DFT results

Crystal & Space group & Case & Theory & Remark & Result \\
\hline
MgCd4O5 & - & (001) film, about 9 Å thick, with Ca for the outermost Cd & DFT-r2SCAN & - & ionization potential (IP) 4.05 eV \\
Au2 Ca2 P1 Sb1(11-20) surface & P3m1, trigonal & 6.7 Å thin film & HSE12s & doubtful: this k-mesh is coarse for a metal & ionization potential (IP) 4.65 eV \\
Bi2Al4O9 & Pbam & Zn substituting for Bi, 1 in 4 & DFT-PBEsol & - & M_tot per cell 0.963 Bohr magnetons; largest atomic spin magnetic moment 0.153 Bohr magnetons \\
Cu1 Mg1 P2 Y1(11-20) surface & P3m1, trigonal & 4.0 Å thin film & DFT-PBEsol & - & E_surf 1.04 J/m2 \\